Calculated properties

With MACE-MPA-0 (machine-learned potential), we obtain for MnP-type nickel monosilicide (-2% equibiaxial strain in (010)) an energy relative to the unstrained structure of 3.595 meV per atom and a mean biaxial stress (tension positive) of -2.284 GPa.
Calculations on Co4NiSi10 (space group Immm) (+1.8% shear strain between [100] and [001]) with PET-OMat-S (machine-learned potential) yield an energy relative to the unstrained structure of 0.616 meV per atom and a tangential stress of 0.856 GPa.
With rSCAN, we obtain for cubic hafnium iron selenide HfFeSe (space group F$\bar{4}$3m) (+1.2% uniaxial strain parallel to [111]) (remark: doubtful: it includes the strain energy of another functional's geometry) an energy relative to the unstrained structure of -0.156 meV per atom.
With PET-OMAD-S (machine-learned potential), we obtain for orthorhombic HfZrNb$_{3}$CN$_{4}$ (space group Imm2) (-2% equibiaxial strain in (001)) an energy relative to the unstrained structure of 13.74 meV per atom and a mean biaxial stress (tension positive) of -9.858 GPa.